DFT results

r2SCAN predicts that Ga2 Rh4 Y3 (space group C2/m, monoclinic) has a nearest neighbours (Rh–Ga) of 2.50 Å and a nearest neighbours (Y–Rh) of 2.78 Å.
r2SCAN+U gives Fe1 O6 Sc1 Te1 (space group P42nm, tetragonal) an electrons per atom (filled shells, Te 5p) of 1.2, a band centre from the valence band top (filled shells, Te 5p) of -5.68 eV, an electrons per atom (filled shells, O 2p) of 5.1 and a band centre from the valence band top (filled shells, O 2p) of -2.69 eV.